With r2SCAN, we obtain for Cu5Te2S2 (space group C2/m) a wavelength at the reflectance minimum of 410 nm and a reflectance at the dip minimum of 25 %.
With r2SCAN, we obtain for Ta6NiRh (space group Pm-3) a wavelength at the reflectance minimum of 560 nm and a reflectance at the dip minimum of 64 %.
With r2SCAN, we obtain for YNbRu$_{2}$ (space group Fm$\bar{3}$m) a wavelength at the reflectance minimum of 430 nm and a reflectance at the dip minimum of 49 %.
With r2SCAN, we obtain for Ca$_{2}$Zn$_{2}$Ge (space group C2/m) a wavelength at the reflectance minimum of 550 nm and a reflectance at the dip minimum of 48 %.
Calculations on CaCuIn (space group P$\bar{6}$2m) with r2SCAN yield a wavelength at the reflectance minimum of 400 nm and a reflectance at the dip minimum of 46 %.
Calculations on NdGa2Al2 (space group I4/mmm) with r2SCAN yield a wavelength at the reflectance minimum of 390 nm and a reflectance at the dip minimum of 56 %.
With r2SCAN, we obtain for CaAgTl (space group P$\bar{6}$m2) a wavelength at the reflectance minimum of 640 nm and a reflectance at the dip minimum of 53 %.
With r²SCAN+rVV10, we obtain for Y$_{3}$In$_{3}$TiSe$_{8}$ (space group R$\bar{3}$m) a wavelength at the reflectance minimum of 620 nm and a reflectance at the dip minimum of 25 %.
With r2SCAN, we obtain for CaCoGe$_{2}$ (space group Cmcm) a wavelength at the reflectance minimum of 550 nm and a reflectance at the dip minimum of 40 %.
With r²SCAN+rVV10, we obtain for La$_{6}$P$_{2}$SeS$_{3}$ (space group C2/m) a wavelength at the reflectance minimum of 640 nm and a reflectance at the dip minimum of 6 %.
With r2SCAN, we obtain for Y$_{2}$Ag (space group Pnma) a wavelength at the reflectance minimum of 430 nm and a reflectance at the dip minimum of 42 %.
With r²SCAN+rVV10, we obtain for ZnNiTe (space group R3m) a wavelength at the reflectance minimum of 410 nm and a reflectance at the dip minimum of 27 %.
With r2SCAN, we obtain for La2MgCu3Zn4 (space group P-4m2) a wavelength at the reflectance minimum of 390 nm and a reflectance at the dip minimum of 45 %.
Calculations on Ca$_{2}$YS$_{3}$ (space group Immm) with r2SCAN yield a wavelength at the reflectance minimum of 590 nm and a reflectance at the dip minimum of 2 %.
With r2SCAN, we obtain for Zr$_{2}$CuAl (space group Amm2) a wavelength at the reflectance minimum of 410 nm and a reflectance at the dip minimum of 40 %.
Calculations on MgZrIr$_{2}$ (space group P4/mmm) with r2SCAN yield a wavelength at the reflectance minimum of 400 nm and a reflectance at the dip minimum of 44 %.
Calculations on Ti$_{2}$RuPd (space group P4/mmm) with r2SCAN yield a wavelength at the reflectance minimum of 740 nm and a reflectance at the dip minimum of 44 %.
With r2SCAN, we obtain for La$_{2}$Au$_{4}$Zn$_{3}$Ge (space group P$\bar{4}$m2) a wavelength at the reflectance minimum of 690 nm and a reflectance at the dip minimum of 62 %.
Calculations on La$_{2}$RhGe$_{3}$ (space group P6/mmm) with r2SCAN yield a wavelength at the reflectance minimum of 420 nm and a reflectance at the dip minimum of 41 %.
With r2SCAN, we obtain for HfZnSi (space group Pnma) a wavelength at the reflectance minimum of 410 nm and a reflectance at the dip minimum of 47 %.
With r2SCAN, we obtain for Sr$_{2}$Au$_{2}$Al (space group C2/m) a wavelength at the reflectance minimum of 480 nm and a reflectance at the dip minimum of 53 %.
Calculations on La3Pt2Cu4 (space group C2/m) with r2SCAN yield a wavelength at the reflectance minimum of 600 nm and a reflectance at the dip minimum of 40 %.
With r2SCAN, we obtain for CaAg$_{2}$SnSe$_{4}$ (space group Imma) a wavelength at the reflectance minimum of 430 nm and a reflectance at the dip minimum of 29 %.
Calculations on ordered Hf$_{0.5}$Ti$_{0.5}$Mn (space group P4/mmm) with r2SCAN yield a wavelength at the reflectance minimum of 620 nm and a reflectance at the dip minimum of 36 %.